{"formula": "the aqueous cleavage of the Ge-Se bond of GeH2(OH)-SeGeH3 (a cluster model of GeSe) by HF", "case": "3 further explicit waters, etchant at 1 mol/L, associative path", "xc": "ωB97M-V/C-PCM//B3LYP-D4", "remark": "this method missed its lab check; the change with temperature is unreliable", "base-10 logarithm of the per-bond Eyring rate in s⁻¹ at 80 °C and an etchant concentration of 1 mol L⁻¹": 0.0}
{"formula": "α-quartz SiO2", "sg": "P3221", "case": "vacancy of Si next to interstitial H, net spin 0 μB at charge -1 and 1 μB at charge -2", "xc": "HISS", "remark": "a lower electronic state was found; one charge is never the lowest (negative U); one vibration describes it poorly; from an extrapolated curve; such barriers missed their lab check, and real ones can be far lower", "Marcus activation energy for electron capture by the defect in charge state -1 [eV]": 0.04}
{"formula": "monoclinic HfO2", "case": "complex of substitutional Al on the Hf site and an O-site vacancy (Al(Hf)–V(O)), 4-fold Hf-coordinated O site, mean distance 2.20 Å, total magnetic moment 0 μB for q = -1 and 1 μB for q = -2", "xc": "DD-r2SCAN", "remark": "the pair isn't bound at some charges", "total mass-weighted distortion ΔQ (-1/-2) [amu^½ Å]": 2.46, "largest single-atom relaxation between charge states -1 and -2 [angstrom]": 0.18}
{"formula": "La2O3(0001) (hexagonal phase, clean surface)", "case": "N atom (bonded to 2 O and La of the surface) of reacted NF3 (split into NO (with O from the slab, on La and O) and 3 × F (on La)), θ = 0.83 nm⁻²", "xc": "r2SCAN ΔSCF on r2SCAN+rVV10 geometries", "remark": "not checked against measurements; other products may be lower; a little less sure, as it converged slowly", "N 1s core-level shift with respect to N bound to 3 F atoms in gaseous NF3 [eV]": -7.03, "final-state component ΔE_final of the N 1s shift from N bonded to 3 F in NF3 gas [eV]": -3.59}
{"formula": "bare tetragonal SrTiO3(001), TiO2-ended", "case": "ordered monolayer of the phosphonic acid C18H39O3P (R-PO(OH)2 → RPO3H* + H*, R = octadecyl, H* on a surface anion), 3.3 molecules per nm², 1 per cell", "xc": "rev-vdW-DF2", "remark": "this kind of calculation missed its lab check", "adlayer thickness from the outermost atom of the uncoated surface to that of the adsorbates, disregarding hydrogen [angstrom]": 16.2}
{"formula": "zinc blende GaP", "sg": "F-43m", "case": "substitutional As on the Ga site (As(Ga)), total magnetization (μB): 0 for q = +2, 1 for q = +1", "xc": "DFT-HSE06", "remark": "the same atoms are lower as another defect", "total mass-weighted distortion ΔQ (+2/+1) [amu^½ Å]": 1.42, "largest single-atom relaxation between charge states +2 and +1 [angstrom]": 0.09}
{"formula": "decomposition Ti(CH3)Cl2* → TiCl2* + CH3* on Si/Ti-terminated C54-structured TiSi2(131) (axes a < b < c)", "xc": "harmonic transition-state theory on RPBE//rev-vdW-DF2", "log10 k_fwd (s⁻¹) at 200 °C": 6.9, "log10 k_fwd (s⁻¹) at 300 °C": 7.8, "log10 k_fwd (s⁻¹) at 400 °C": 8.4, "log10 of the reverse reaction rate per site in s⁻¹ at unit coverages and 300 °C": 8.2}
{"formula": "thermal ALD of Ir on Ir(211) from Ir(C2H4)2Cp, then NH3", "case": "doses: 10 Pa for 2 s then 100 Pa for 10 s, with 5 s purges", "xc": "a mean-field microkinetic model on rev-vdW-DF2 (worse than guessing on published processes)", "remark": "this model missed its lab check; every site acts as a step edge in the model; the precursor already loosens a ligand as it lands; the model has no sink for the precursor's carbon, so any that stays limits growth; no growth of Ir, with solid C favoured; that may be false, as this functional puts deposition too far uphill; not yet steady; a gap in growth may be false, as a full layer can jam in the model", "net Ir GPC at 200 °C [atoms/nm²]": 0.013}
{"formula": "amorphous Ga-Zn-O with Ga:Zn = 5:1", "case": "Ga atom (bonded to 4 O; 2.12 Å from the defect) at an O vacancy (charge +2; the missing O was bonded to 3 Ga; nearest metals Ga at 2.1 Å, Ga at 2.6 Å, Ga at 2.7 Å, Ga at 2.9 Å and Ga at 3.8 Å)", "xc": "DFT-r2SCAN", "remark": "not checked against measurements; a learned potential made the glass; includes a lasting rearrangement of the glass; without the cell's charged background, about 0.2 eV higher per unit of positive charge; with the core hole its sign may differ", "Ga 1s binding energy shift without final-state effects, relative to the Ga average in the defect-free film [eV]": 0.63, "Ga 1s binding energy shift in the initial-state approximation, relative to the same atom without the defect [eV]": 0.41}
{"formula": "SrTiO3 in the cubic Pm-3m structure with 6.25% of the Ti atoms replaced by Sb (1.0×10²¹ cm⁻³)", "case": "periodic dopants in the neutral charge state, lattice vectors of the r2SCAN-relaxed undoped host, spin-orbit effects omitted", "xc": "HSE06 on r2SCAN geometries", "remark": "not checked against measurements; forms that distort the whole host were lower", "Fermi energy measured from the bottom of the conduction band [eV]": 0.179}
{"formula": "gaseous SnCl4(NCMe)", "case": "name: (acetonitrile)tetrachlorotin", "xc": "binary-encounter-Bethe (BEB) theory on G0W0 levels//ωB97X-D3(BJ)", "remark": "not checked against measurements", "ionization rate constant Kiz for Maxwellian electrons at Te = 2 eV [m³/s]": 4.3e-16, "ionization rate constant Kiz for Maxwellian electrons at Te = 3 eV [m³/s]": 4.2e-15, "ionization rate constant Kiz for Maxwellian electrons at Te = 5 eV [m³/s]": 3.1e-14, "ionization rate constant Kiz for Maxwellian electrons at Te = 10 eV [m³/s]": 1.7e-13}
{"formula": "the reaction Al(CH3)3* → Al(CH3)2* + CH3* on Rh(100)", "xc": "harmonic transition-state theory on optB88-vdW//rev-vdW-DF2", "remark": "the same calculation in rev-vdW-DF2 missed its lab check on barriers; it probably has a faster way to split", "log10 of the reverse reaction rate per site in s⁻¹ at unit coverages and 300 °C": 9.7, "log10 of the reactive sticking probability at 300 °C": 0.0}
{"formula": "free-standing (010) slab of antipolar orthorhombic (Pbca) Hf0.5Zr0.5O2 with 6 cation layers", "case": "indices based on a 10.0 × 5.2 × 5.1 Å unit cell, alternating Hf/Zr layers, 2 substitution(s) of 2 F for one O per 51 Å² on each side", "xc": "r2SCAN+rVV10", "remark": "not checked against measurements; the bare film is only metastable", "reaction energy relative to the bare film per O replaced by 2 F, consuming HF and releasing H2O (negative if favorable) [eV]": -3.135, "ionisation energy minus that of the adsorbate-free film (taken from the bulk valence band edge, mean of both sides) [eV]": -0.33}
{"formula": "Ru(0001), with a full layer of H in fcc hollows", "case": "C atom (in a molecule with no bond to the surface; bonded to 2 H and 2 C; one of 2 alike) of intact adsorbed trimethyl(pyrrolidino)silane, coverage 0.99 per nm²", "xc": "r2SCAN+rVV10", "C-H bond distance [angstrom]": 1.09, "bond length d(C-C) [angstrom]": 1.53, "z coordinate relative to the highest non-hydrogen atom of the slab without adsorbate [angstrom]": 3.8}
{"formula": "reaction AlH3(N(CH3)3)* → AlH3* + N(CH3)3* on Al-terminated Al3Ta(110) precovered with 5.7 I per nm²", "case": "1.4 nm² surface supercell", "xc": "RPBE//rev-vdW-DF2", "remark": "the surface itself rearranges; the layer rearranges into a higher form than its reference, and a lower one may exist; only an estimate, as no saddle converged; it binds differently on the clean surface", "ETS(covered) − ETS(clean), both relative to the gas phase [eV]": 0.90}
{"formula": "GaF3(01-12) at its sixfold site", "case": "reaction Ga(NMe2)* + 2 F* → Ga vacancy + GaF2(NMe2)(g) at a top Ga atom (originally bonded to 6 F), 2.01 nm² cell", "xc": "RPBE//r2SCAN+rVV10", "remark": "not checked against measurements; a state may be metastable", "desorption energy of the volatile etch product [eV]": 1.45}
{"formula": "TiN(100) (clean surface)", "case": "Cl atom (in C2H6ClSi; bonded to Si, and to Ti of the surface) of reacted SiMe2Cl2 (split into C2H6ClSi (on Ti) and Cl (on Ti)), θ = 0.86 nm⁻²", "xc": "r2SCAN+rVV10", "remark": "other products may be lower", "Cl-Si bond distance [angstrom]": 2.26, "interatomic distance of the Cl-Ti bond (adsorbate to substrate) [angstrom]": 2.59, "z coordinate relative to the highest non-hydrogen atom of the slab without adsorbate [angstrom]": 2.5}
{"formula": "OsSi", "sg": "Pm-3m", "case": "free-standing 0.57 nm diameter [100] nanowire, 6 atoms per repeat, as Os3Si3, 300 K, current along the wire", "xc": "PBEsol on rescaled r2SCAN geometries", "remark": "not checked against measurements; functionals differ widely on its moments; its moments gain little, and may vanish with more k-points; very sensitive to the Fermi level", "G_ball [G₀]": 3.24, "Sharvin conductance per unit area [×10¹⁵ S/m²]": 0.970, "ballistic conductance per unit area relative to bulk": 2.18, "relative conductivity σ/σ_bulk (constant-τ approximation, same τ for both)": 0.856}
{"formula": "bare rutile-phase GeO2(110) slab", "case": "reaction Ge* + 2 AlCl3(g) → [2 Al in Ge's place, with 2 Cl adsorbed]* + GeCl4(g) at a top Ge atom (originally bonded to 5 O), surface unit cell of 1.43 nm²", "xc": "HSE06-D3(BJ)//r2SCAN+rVV10", "remark": "not checked against measurements; sensitive to the slab's thickness; the new atom lies far from the old one's site", "reaction energy for the conversion step [eV]": -5.07}
{"formula": "alpha-Al2O3", "sg": "R-3c", "case": "Y on Al's site next to a vacancy of Al, charge 0, spin 1/2, about C1 symmetry, nucleus: Al with 6 O at 1.86 to 1.97 Å, part of the defect, 3.64 Å from the atom with the most spin", "xc": "r2SCAN on HSE06 geometries", "remark": "a lower, rearranged state exists; the isotropic part lacks core polarization", "²⁷Al Fermi contact coupling A_iso [MHz]": -0.86, "axial part b of the aluminum-27 hyperfine interaction (A∥ = A_iso + 2b) [MHz]": 0.34}
{"formula": "carbon dangling bond (three silicon neighbors) with added hydrogen near the interface between SiO2 and the polar faces of 4H-SiC (model 2)", "case": "interface 2 (SiO2 on the carbon face, (000-1), of 4H-SiC), 0.9 Å into the 4H-SiC", "xc": "DFT-HSE06", "remark": "one site in one model; a lower structure may be missing; this method missed its lab check", "E_bind of H (isolated-atom reference, positive = stable against loss of the atom), same charge 0 with and without the atom [eV]": 4.52, "binding energy relative to an isolated H atom (positive if bound) with the Fermi level at the 4H-SiC valence band maximum [eV]": 4.52, "binding energy relative to an isolated H atom with the Fermi level at midgap of 4H-SiC (positive = bound) [eV]": 4.52, "E_bind(H) (isolated-atom reference, exothermic positive, EF = E_CBM of 4H-SiC) [eV]": 3.16}
{"formula": "diamond(111), with one H on each top C atom, after adsorbing 1.1 O per nm²", "case": "reaction 1/2 O2(g) → O(surface), surface unit cell of 0.88 nm²", "xc": "rev-vdW-DF2//r2SCAN+rVV10", "remark": "r2SCAN+rVV10 missed its lab check on metals", "coverage-averaged reaction energy, 0 → this coverage [eV]": -1.62}
{"formula": "otherwise clean (110)-oriented InAs surface", "case": "reaction Cl* → Cl(g) (desorption of a radical) at a surface In atom, an adjacent As free of adsorbates, cell area 1.57 nm²", "xc": "RPBE//r2SCAN+rVV10", "remark": "not checked against measurements", "energy cost of desorption [eV]": 2.22}
{"formula": "thermal ALD of ZrAl3 from ZrBr4 followed by Al(CH3)2Cl and then H2 on the Al-terminated D023 ZrAl3(110) surface", "case": "doses: 10 Pa for 2 s then 100 Pa for 10 s then 100 Pa for 10 s, with 5 s purges", "xc": "a mean-field microkinetic model on optB88-vdW//rev-vdW-DF2 (worse than guessing on published processes)", "remark": "this model missed its lab check; saturation is unsure, as dense layers rebuild the surface; no growth of ZrAl3, with solid ZrC favoured; that may be false, as this functional puts deposition too far uphill", "net Al GPC at 100 °C [atoms/nm²]": 0.075, "net Zr GPC at 100 °C [atoms/nm²]": 0.043, "net Al GPC at 200 °C [atoms/nm²]": -0.014, "net Zr GPC at 200 °C [atoms/nm²]": 0.00}